First-principles data

Mn3FeAs4 (space group Pm) by PBE → average nearest-neighbor distance at the 8-coordinate As site 2.570 Å